Calculated properties

| Compound | Symmetry | System | Theory | Remark | Result |
|---|---|---|---|---|---|
| TaCu intermetallic | R-3m | (0001) in-plane biaxial strain of +0.75% | PBE | - | DOS within ~0.2 eV of EF 0.749 states/eV per atom; Fermi-surface average of vF 5.405 10⁵ m/s |
| Sr2HfSnS6 (strontium hafnium tin sulfide) | P4/mmm | pressurized to 2.5 GPa | PBEsol | doubtful | DOS within ~0.2 eV of EF 0.131 states/eV per atom |
| TaPtS2Se2 | P-3m1 | (0001) in-plane biaxial strain of +0.5% | MS2 | - | DOS within ~0.2 eV of EF 0.323 states/eV per atom |
| gold (Au) | - | - | revPBE | - | DOS within ~0.2 eV of EF 0.287 states/eV per atom; Fermi-surface average of vF 13.67 10⁵ m/s |
| Ti3Ni3Ga2B (titanium nickel gallium boride) | Amm2 | - | LDA | - | DOS within ~0.2 eV of EF 0.736 states/eV per atom |
| ε-FeSi-type nickel monosilicide | - | +1.2% [111] uniaxial strain | PBE | - | DOS within ~0.2 eV of EF 0.342 states/eV per atom |
| Al2B3N2P3 | Cm | -1.5% [010] uniaxial strain | LDA | - | DOS within ~0.2 eV of EF 0.135 states/eV per atom; uniaxial stress (tension positive) -4.919 GPa |
| Ir7Pt intermetallic | Cmmm | (010) in-plane biaxial strain of +1.2% | r2SCAN | - | DOS within ~0.2 eV of EF 1.010 states/eV per atom; energy relative to the unstrained structure 7.773 meV per atom; mean in-plane normal stress in the tension-positive convention 7.033 GPa |
| PbSrTa2O6 (lead strontium tantalum oxide) | P4/mmm | (110) in-plane biaxial strain of +1.5% | vdW-DF-cx | - | DOS within ~0.2 eV of EF 0.369 states/eV per atom |
| LiAgB2Si2 | P-3m1 | same cell size and shape as LiCuB2Si2 | PBE | - | DOS within ~0.2 eV of EF 0.139 states/eV per atom |
| HfSnSe2Te2 | Pm | - | LDA | - | DOS within ~0.2 eV of EF 0.245 states/eV per atom |
| CdTiO2Te | P4/mmm | - | PBEsol | - | DOS within ~0.2 eV of EF 0.225 states/eV per atom |
| bcc indium metal | - | - | PBEsol+D3(BJ) | doubtful: the k-mesh, or the interpolation on it, may be too coarse | DOS within ~0.2 eV of EF 0.433 states/eV per atom; Fermi-surface average of vF 16.02 10⁵ m/s |
| SnCdS2 (tin cadmium sulfide) | P4/mmm | +1% [100] uniaxial strain | MS2 | - | DOS within ~0.2 eV of EF 0.171 states/eV per atom; Fermi-surface average of vF 6.617 10⁵ m/s |
| PtNiS2 | R3m | - | LDA | - | DOS within ~0.2 eV of EF 0.558 states/eV per atom; Fermi-surface average of vF 5.079 10⁵ m/s |
| W2MoN3 | Amm2 | -1.5% biaxial strain in the (010) plane | PBE | - | DOS within ~0.2 eV of EF 0.513 states/eV per atom; mean in-plane normal stress in the tension-positive convention -11.90 GPa |